{"compound": "clean Ru(0001) surface", "system": "surface Ru atom (bonded to H and 9 Ru; level with the adsorbate-free surface's top heavy atom; one of 2 alike) beside the adsorbed product of the step BH3 → BH2* + H*, adsorption density 0.99 nm⁻²", "method": "RPBE ΔSCF on r2SCAN+rVV10 geometries", "remark": "its lab check passed, but had no case like this; the product may have lower forms", "Ru 3d5/2 core-level binding energy (CLBE, Fermi-level reference, aligned to one measured peak) [eV]": 279.71, "Ru 3d5/2 relative binding energy (substrate line set to zero) [eV]": -0.29}
{"compound": "clean RuAl(110) surface", "system": "surface Ru atom (bonded to 6 Al and 4 Ru, and to 2 C of the adsorbate; 0.2 Å above the adsorbate-free surface's top heavy atom) beside intact adsorbed tricarbonyl(1,3-cyclohexadiene)ruthenium, adsorption density 1.00 nm⁻²", "method": "r2SCAN ΔSCF on r2SCAN+rVV10 geometries", "remark": "its lab check passed, but had no case like this; its calibration, in a metal, may not carry over", "Ru 3d5/2 core-level binding energy (CLBE, Fermi-level reference, aligned to one measured peak) [eV]": 279.25}